{"compound": "barium ruthenate", "space_group": "P63mc, No. 186", "system": "ε_biax = +1.5% in the (10-10) plane", "method": "PBEsol+DMFT", "largest persistent d-electron local moment in the paramagnet [μ_B]": 0.758, "maximum instantaneous local moment of a d shell [μ_B]": 1.675, "ratio of the quasiparticle effective mass to the band mass": 1.879}
{"compound": "BaMg2AgSi", "space_group": "I4mm", "method": "DFT (LDA)", "calculated band gap [eV]": 0.00}
{"compound": "Hf2NiSi2", "space_group": "C2/m, No. 12", "system": "+2.4% biaxial strain parallel to (001), zero out-of-plane strain", "method": "HSE12s", "average DOS within approximately ±0.2 eV of the Fermi level [states/eV per atom]": 0.387, "strain-induced change in total energy [meV/atom]": 20.94, "mean in-plane stress σ∥ (positive = tensile) [GPa]": 8.630}
{"compound": "Nb2Se", "space_group": "P4/nmm", "method": "HSE06+D3(BJ)", "remark": "without LO-TO splitting", "highest optical phonon frequency at Γ [1/cm]": 287}